| Crystal | Case | Functional | Remark | Shortest bond length O-H [Å] | Longest bond length O-H [Å] | Bond length O-Hf [Å] | Hydrogen-bond length from H to its acceptor (donated to F) [Å] |
|---|---|---|---|---|---|---|---|
| amorphous HfO2 surface with OH at an areal density of 6.7 nm⁻² | surface O atom (bonded to 2 H and Hf; donating an H bond to F; 0.4 Å above the adsorbate-free surface's top heavy atom) beside intact adsorbed MoF6, adsorbate coverage of 0.84 per nm² | r²SCAN+rVV10 | one small patch, and a learned potential made the glass; partly dissociated, with a bond stretched by over 18%; a bond of the surface opens | 0.96 | 0.99 | 2.24 | 1.55 |